Computed values

Calculations on Pb2Zn3S4Se (No. 160) with PBEsol yield a formation energy of -0.5 eV/atom. With BEEF-vdW, we obtain for CdSiAsP (I212121) a formation energy of -0.1 eV/atom. With SevenNet-l3i5 (machine-learned potential), we obtain for Ti5NbNi6 (No. 71) a formation energy of -0.4 eV/atom. Calculations on ReMo3S8 (No. 44) with rVV10 yield a formation energy of -0.8 eV/atom. Calculations on Ba2CoNiSb2 (No. 187) with rev-vdW-DF2 (remark: doubtful: it includes the strain energy of another functional's geometry) yield a formation energy of -0.5 eV/atom. With PET-OMat-S (machine-learned potential), we obtain for PtNi8CuSn2 (No. 156) a formation energy of 0.0 eV/atom. With r2SCAN, we obtain for Pb4CdSe2Te3 (No. 160) a formation energy of -0.5 eV/atom. Calculations on Ta2W3Ti2 (R-3m) with LDA yield a formation energy of 0.0 eV/atom. With MACE-MPA-0 (machine-learned potential), we obtain for Mg3CdZnSeTe4 (No. 8) a formation energy of -0.8 eV/atom. With LDA, we obtain for Nb2W3TiC6 (No. 99) (remark: doubtful: it includes the strain energy of another functional's geometry) a formation energy of -0.3 eV/atom. Calculations on Re4Fe2CoNi3 (No. 99) with LDA (remark: doubtful: it includes the strain energy of another functional's geometry) yield a formation energy of 0.2 eV/atom. With r2SCAN, we obtain for Hf2Zr2CrN5 (Immm) (spins ferromagnetic) a formation energy of -1.7 eV/atom. Calculations on Co2NiPd (No. 129) with LDA yield a formation energy of 0.1 eV/atom. With MACE-MPA-0 (machine-learned potential), we obtain for LaGd5IrSe2 (Amm2) a formation energy of -0.9 eV/atom. With optB86b-vdW, we obtain for ordered Sn0.5Si0.125Ge0.375 (No. 25) (remark: doubtful: it includes the strain energy of another functional's geometry) a formation energy of 0.1 eV/atom. With HSE06, we obtain for Pb3Mg2S5 (I4/mmm) a formation energy of -0.9 eV/atom. With PBEsol, we obtain for IrNi2AgO6 (No. 146) (remark: doubtful) a formation energy of -0.6 eV/atom. With r2SCAN, we obtain for Zr2CdN (No. 63) a formation energy of -1.1 eV/atom. Calculations on CBr2OS (No. 14) with rMS-RPBEl (remark: doubtful: it includes the strain energy of another functional's geometry) yield a formation energy of -0.2 eV/atom. Calculations on Nb6AlSnC2 (No. 225) with HSE06 (remark: doubtful: it includes the strain energy of another functional's geometry) yield a formation energy of -0.2 eV/atom. With vdW-DF-cx, we obtain for Ni2Cu7Sn3 (No. 156) (remark: doubtful: it includes the strain energy of another functional's geometry) a formation energy of 0.0 eV/atom. With PBEsol, we obtain for V5RhZn2 (No. 115) a formation energy of -0.1 eV/atom. Calculations on Co3Ni8 (No. 12) with optB88-vdW (remark: doubtful: it includes the strain energy of another functional's geometry) yield a formation energy of 0.0 eV/atom. With PET-OMAD-S (machine-learned potential), we obtain for YSc2In2N5 (No. 160) a formation energy of -1.1 eV/atom.